{"compound": "N at the Σ9 (114)[1-10] symmetric tilt grain boundary in bcc Mo", "system": "interstitial, 1.19 solute atoms per nm²", "method": "PBEsol + Landauer transport", "remark": "the same calculation in r2SCAN missed its lab check on pure metals' clean boundaries", "additional specific resistance due to the solute [fΩ m²]": 0.004, "resistance-area product [fΩ m²]": 0.845, "mean electron reflection probability [%]": 51.8, "G/A (Landauer) [×10¹⁵ S/m²]": 0.6124}
{"compound": "O at the asymmetric 52.2° grain boundary (3 -4 0)/(2 -11 10) (Σ75) in CsCl-type NiAl", "system": "lowest arrangement found, 4.88 solute atoms per nm²", "method": "PBEsol + Landauer transport", "remark": "the same calculation in r2SCAN missed its lab check on pure metals' clean boundaries; the solute changed the boundary's structure; a lower structure may exist; may not be converged", "additional specific resistance due to the solute [fΩ m²]": 0.531, "resistance-area product [fΩ m²]": 1.22, "mean electron reflection probability for incidence from the (3 -4 0) grain [%]": 55.6, "mean electron reflection probability for incidence from the (2 -11 10) grain [%]": 55.9, "G/A (Landauer) [×10¹⁵ S/m²]": 0.4572}
{"compound": "nitrogen impurity at the Σ5 (210)[001] symmetric tilt boundary in fcc iridium", "system": "interstitial occupancy, solute areal density of 3.03×10¹⁴ cm⁻²", "method": "PBEsol+SOC + Landauer transport", "remark": "the same calculation in r2SCAN missed its lab check on pure metals' clean boundaries; the solute changed the boundary's structure; may not be converged", "additional specific resistance due to the solute [fΩ m²]": 0.171, "resistance-area product [fΩ m²]": 0.669, "mean electron reflection probability [%]": 56.7, "G/A (Landauer) [×10¹⁵ S/m²]": 0.8470}
{"compound": "Zn at the [1-10]-tilt Σ11 (113) symmetric grain boundary in fcc Cu", "system": "on Cu sites, solute coverage 4.72 atoms/nm²", "method": "r2SCAN + Landauer transport", "remark": "this method missed its lab check on pure metals' clean boundaries; may not be converged", "additional specific resistance due to the solute [fΩ m²]": 0.0313, "resistance-area product [fΩ m²]": 0.0963, "mean electron reflection probability [%]": 9.85, "G/A (Landauer) [×10¹⁵ S/m²]": 1.023}
{"compound": "S occupying Ru sites at a symmetric tilt boundary in CsCl-type RuAl (Σ = 5, boundary plane (210), tilt axis [001])", "system": "0.84 solute atoms/nm²", "method": "LAK + Landauer transport", "remark": "the same calculation in r2SCAN missed its lab check on pure metals' clean boundaries; may not be converged", "additional specific resistance due to the solute [fΩ m²]": 0.2, "resistance-area product [fΩ m²]": 2.15, "mean electron reflection probability [%]": 74.1, "G/A (Landauer) [×10¹⁵ S/m²]": 0.3444}
{"compound": "C11b MoSi2 (112)[1-10] symmetric tilt GB with Co on Mo sites", "system": "2.44 solute atoms/nm²", "method": "PBEsol + Landauer transport", "remark": "the same calculation in r2SCAN missed its lab check on pure metals' clean boundaries; the functionals differ widely on the added resistance; may not be converged; sensitive to the cell, as the crystal has few channels", "additional specific resistance due to the solute [fΩ m²]": 0.4, "resistance-area product [fΩ m²]": 14.1, "mean electron reflection probability [%]": 67.1, "G/A (Landauer) [×10¹⁵ S/m²]": 0.04746}
{"compound": "interstitial C at the asymmetric 53° grain boundary (12 -10 -2 3)/(-4 -6 10 13) in hcp Ru", "system": "123 sites prescreened with a machine-learned potential, this one at rank 10 from the most stable, 0.77 solute atoms per square nanometre", "method": "r2SCAN + Landauer transport", "remark": "this method missed its lab check on pure metals' clean boundaries; it moved off that site as it relaxed", "additional specific resistance due to the solute [fΩ m²]": -0.005, "resistance-area product [fΩ m²]": 0.781, "average electron reflection probability on incidence from the (12 -10 -2 3) grain [%]": 51.7, "average electron reflection probability on incidence from the (-4 -6 10 13) grain [%]": 59.0, "G/A (Landauer) [×10¹⁵ S/m²]": 0.7081}
{"compound": "S at the Σ5(001) twist GB in fcc Rh", "system": "on Rh sites, solute coverage 1.38 atoms/nm²", "method": "PBEsol + Landauer transport", "remark": "the same calculation in r2SCAN missed its lab check on pure metals' clean boundaries; may not be converged", "additional specific resistance due to the solute [fΩ m²]": 0.059, "resistance-area product [fΩ m²]": 0.480, "mean electron reflection probability [%]": 53.2, "G/A (Landauer) [×10¹⁵ S/m²]": 1.108}
{"compound": "Al substituting for Co at the Σ3 (112)[1-10] symmetric tilt grain boundary in fluorite CoSi2", "system": "2.89 solute atoms per nm²", "method": "PBEsol + Landauer transport", "remark": "the same calculation in r2SCAN missed its lab check on pure metals' clean boundaries; the solute changed the boundary's structure; may not be converged", "additional specific resistance due to the solute [fΩ m²]": -0.15, "resistance-area product [fΩ m²]": 1.45, "mean electron reflection probability [%]": 54.3, "G/A (Landauer) [×10¹⁵ S/m²]": 0.3735}
{"compound": "tungsten substituted on the Al sublattice at the symmetric (101)[010] tilt grain boundary in θ-CuAl2", "system": "1.08 solute atoms/nm²", "method": "LAK + Landauer transport", "remark": "the same calculation in r2SCAN missed its lab check on pure metals' clean boundaries; a lower structure of the clean boundary exists; may not be converged", "additional specific resistance due to the solute [fΩ m²]": 0.197, "resistance-area product [fΩ m²]": 0.874, "mean electron reflection probability [%]": 45.5, "G/A (Landauer) [×10¹⁵ S/m²]": 0.5211}
{"compound": "Ti substituting for Si at the asymmetric 82° grain boundary (-1 3 -2)/(-1 0 1) in C54 TiSi2", "system": "lowest arrangement found, 2.48 antisite atoms per nm², with a the shortest axis and c the longest", "method": "LAK + Landauer transport", "remark": "the same calculation in r2SCAN missed its lab check on pure metals' clean boundaries; includes any change in the boundary's own structure", "additional specific resistance due to the solute [fΩ m²]": -0.071}